Simulation summary

the LaBiO2Se (110) surface (P21/m) (d_slab = 10.3 Å) was studied in hybrid DFT (HSE06), where its electron affinity equals 2.70 eV.
Within PET-MAD-S 1.6 (machine-learned potential), Cu4ZnCdGe2Te8 (C2) is found to have a transverse speed of sound in a polycrystal of 1.897 km/s and an elastic Debye temperature of 208.0 K.
Within DFT (r2SCAN), a neutral Au vacancy in Y3RuAu2 (P4/mmm) (calculated in a cell of 24 atoms) is found to have a density of states within about 0.4 eV of the Fermi level of 0.561 states/eV per atom.
Within DFT-PBEsol, the In3GaP3Sb (010) surface (Amm2) (d_slab = 20.9 Å) is found to have an ionization potential of 4.55 eV.
Within TASK, Po (R-3m) is found to have a density of states within about 0.2 eV of the Fermi level of 0.510 states/eV per atom and a mean Fermi velocity of 17.90 10⁵ m/s.
Within r2SCAN+SOC, Nb10Ga3Sn3 (P1) is found to have a density of states within about 0.4 eV of the Fermi level of 0.588 states/eV per atom.
A neutral H vacancy in BeAcGeH (P3m1) (calculated in a cell of 36 atoms) was studied in DFT (r2SCAN), where its mean outward shift of the defect site's first shell of neighbours equals 0.133 Å and its largest shift of a host atom equals 0.133 Å.
Within DFT-PBEsol, the (001) surface of alpha-cristobalite SiO2 (P41212) (7.0 Å film) is found to have an electron affinity of 4.46 eV. As measured, SiO2 (phase not stated) has an electron affinity of 0.9 eV.
Within DFT (r2SCAN), Rb2CaZn2Se4 (C2/m) is found to have a volume of 28.2 Å³/atom.
A neutral Zr vacancy (next to 4 Si and 3 Zn) in Zr2ZnSi (Amm2) (pure-element reservoirs, 28-atom supercell) was studied in DFT-PBEsol, where its formation energy equals 4.41 eV.
A neutral Ta vacancy (next to 3 Al, 12 Cr and 1 Ta) in HfTa2Cr8Al (P3m1) (calculated in a cell of 36 atoms) was studied in DFT (r2SCAN), where its mean outward shift of the defect site's first shell of neighbours equals -0.008 Å and its largest shift of a host atom equals 0.031 Å.
Within hybrid DFT (HSE06), a neutral Au vacancy in BaAu2In (R-3m) (calculated in a cell of 32 atoms) is found to have a density of states within about 0.4 eV of the Fermi level of 0.479 states/eV per atom.
Within AM05, Cd substituting for In (site 1 of 2) in InAlN2 (Pmm2) (1 in 12) (remark: doubtful: the moment doesn't fit the electron count, so bands are partly filled on this k-mesh) is found to have a net spin moment of the cell of 0.714 μB and a largest spin moment on one atom of 0.116 μB.
A neutral Mg vacancy in MgAgSn (I4/mmm) (pure-element reservoirs, 30-atom supercell) was studied in DFT-PBEsol (remark: doubtful), where its formation energy equals 1.04 eV.
Within DFT-PBEsol, Y on the Au site in fluorite-type AuIn2 (site fraction 1/8) is found to have a substitution energy of 1.40 eV.
TiPd2Cd (P4/mmm) was studied in PBEsol+DMFT, where its largest lasting moment of a d shell in the paramagnet equals 0.559 μB, its largest instantaneous moment of a d shell equals 1.726 μB and its mass enhancement of the quasiparticles equals 1.417.
Zr2TiCu (P4/mmm) was studied in PET-MAD-S 1.6 (machine-learned potential), where its elastic constant C44 equals 63.87 GPa, its Poisson's ratio (Hill average) equals 0.359, its longitudinal speed of sound in a polycrystal equals 4.684 km/s, its transverse speed of sound in a polycrystal equals 2.197 km/s and its elastic Debye temperature equals 276.6 K.
the Ti4Mo (100) surface (I4/m) (d_slab = 10.7 Å) was studied in DFT-PBEsol, where its calculated band gap equals 0.00 eV.
The (100) surface of CsAg3Se2 (C2/m) (15.2 Å film) was studied in hybrid DFT (HSE06), where its surface energy equals 0.38 J/m2.
Within r2SCAN+SOC, BaRh2In5 (Immm) (remark: doubtful: it includes the strain energy of another functional's geometry) is found to have a formation energy of -0.53 eV/atom.
Within N12, the LiSbS (010) surface (P21/m) (d_slab = 6.5 Å) (remark: doubtful: the cells may differ in a second way, such as a distortion that only some of them made, so their differences needn't come from the stated change) is found to have a surface energy of 0.44 J/m2.
SrGeOSe2 (P212121) was studied in BEEF-vdW, where its hole mass (harmonic mean over directions) equals 0.843 m_e.
Within HSEsol, the (110) surface of MgPd5Al4 (P4/mmm) (8.6 Å film) is found to have a calculated band gap of 0.00 eV.
Within rev-vdW-DF2, Ga on the In site (site 4 of 4) in In4Au3SnBi (P3m1) (site fraction 1/16) is found to have a density of states within about 0.4 eV of the Fermi level of 0.367 states/eV per atom.